[HSE06] Rh2B, thin (001)-oriented layer, about 8 Å thick, with Pd for the outermost Rh: work function Φ = 4.81 eV